Crystal, Symmetry, Case, Theory, Calculated VBM–CBM gap [eV], experimental value
MgZnO2, P3m1, "P3m1-type order, 33% pairs of dissimilar atoms", HSE06@PBE, 3.3, "Mg0.5Zn0.5O (alloy): band gap = 4.5 eV (film, metastable solid solution)"